Computed values

| formula | space group | case | functional | remark | result |
|---|---|---|---|---|---|
| Tl₅CdZrLu (100) | #123 | - | DFT (r2SCAN) | - | γ_surf 0.68 J m⁻² |
| AlGaRu₂ | #225 | - | Meep, on r2SCAN+rVV10 | - | dense L/S contrast of the mask 99.7 %; mask's best-focus shift between two pitches 15.0 nm |
| In₆Te₁₁Se₄ | #8 | - | MPB, on r2SCAN+rVV10 with the gap of HSE06 | - | smallest centre-to-centre separation of a waveguide pair at λ = 1550 nm 905 nm |
| AgBe3AlO5 | P-3m1 | - | DFT (r2SCAN) | - | E_form -2.64 eV atom⁻¹ |
| Zr₃GeO₈ | #121 | - | G0W0 with spin-orbit coupling | - | calculated band gap Eg 6.15 eV |
| HfSc₂NaO₂N₂ | #166 | - | r2SCAN+rVV10 | - | volume per atom 11.5 Å³/atom |
| AlCuLa₂O₆ | #148 | - | r2SCAN+U | - | density ρ 6.82 g/cc; decomposition energy (negative if stable) 50 meV per atom |
| ReB | #187 | - | DFT-PBEsol | - | shear modulus 243 GPa; Young's modulus (Y) 598 GPa |
| Al₂PN | #122 | - | DFT (r2SCAN) | - | bulk modulus 136 GPa |
| TaTiC₂ | #166 | spin-orbit: if heavy | Ziman's formula (on r2SCAN's electron-phonon coupling, with PBEsol's spin-orbit correction) | - | temperature coefficient of the phonon-limited resistivity at room temperature 0.459 % per K |
| rock-salt magnesium selenide (100) | #225 | - | DFT (r2SCAN) | - | ionization energy 5.52 eV |
| VS | Pmmn | temperature: 300, grain: 20 | DFT (r2SCAN) | without scattering by spins | lattice thermal conductivity along the most conductive direction at room temperature (BTE, r2SCAN) 23.71 W/(m·K); isotope-pure κph at room temperature, averaged over directions (BTE, r2SCAN) 19.57 W/(m·K); phononic thermal conductivity κph parallel to the crystallographic a axis at room temperature from the BTE at the r2SCAN level 23.71 W/(m·K); κ_lat,b (300 K, BTE, r2SCAN) 18.43 W/(m·K); lattice contribution to the c-axis thermal conductivity at room temperature from Boltzmann transport theory at the r2SCAN level 16.39 W/(m·K) |